Calculated properties

HSE12s predicts that the (101) face of silver mercury iodide (Ag2HgI4) (I-42m, #121) (5.7 Å thick layer) has an E_vac − E_CBM of 3.66 eV.

r2SCAN gives the (010) surface of GaBiO4 (Cmmm) (10.1 Å film) an E_vac − E_CBM of 7.44 eV.

HSE06 predicts that the (100) face of europium iron oxide (EuFeO3) (Pnma, #62) (5.3 Å thick layer) (remark: not the ground state; doubtful) has an E_vac − E_CBM of 4.59 eV.

r2SCAN predicts that the (010) face of cesium bromide (CsBr3) (Pnma, #62) (6.5 Å thick layer) has an E_vac − E_CBM of 3.81 eV.

N12 predicts that the Cd5STe4(010) surface (Cm, #8) (4.5 Å thick layer) has an E_vac − E_CBM of 3.18 eV.

PBEsol+D3(BJ) predicts that the (001) face of sodium silver chloride (Na2AgCl3) (Immm, #71) (11.7 Å thick layer) has an E_vac − E_CBM of 2.12 eV.

SCAN+rVV10 predicts that a 2D slab of In4Se3S (Pm, #6) (1-layer slab) (remark: doubtful) has an E_vac − E_CBM of 4.31 eV.

r2SCAN predicts that the (001) surface of SiSn (I213) (7.1 Å film, hydrogen-capped) has an E_vac − E_CBM of 3.92 eV.

LDA gives the (110) surface of NaTaN2 (I-42d) (7.5 Å film) an E_vac − E_CBM of 3.26 eV.

LDA predicts that the CuPt-ordered Ga2PAs(11-20) surface (5.9 Å thick layer) has an E_vac − E_CBM of 5.19 eV.

HSE06 predicts that a 2D slab of CrSCl (Pmmn, #59) (2L) has an E_vac − E_CBM of 5.59 eV.

PBEsol gives the SrNiTeO6(11-20) surface (P312, #149) (7.5 Å thick layer) (remark: doubtful: the cells may be in different spin or electronic states, so their differences needn't come from the stated change) an E_vac − E_CBM of 5.93 eV.

r2SCAN gives the (100) surface of KHBr2 (I4/mcm) (14.5 Å film) an E_vac − E_CBM of 1.73 eV.

r2SCAN predicts that the (001) face of cesium fluoride (CsF2) (I4/mmm, #139) (14.2 Å thick layer) has an E_vac − E_CBM of 6.79 eV.

HSE12 predicts that the InAl4PSb4(100) surface (I-4, #82) (14.4 Å thick layer) has an E_vac − E_CBM of 4.30 eV.

SCAN gives the (100) surface of Na4GaI5 (C2/m) (13.1 Å film) an E_vac − E_CBM of 1.96 eV.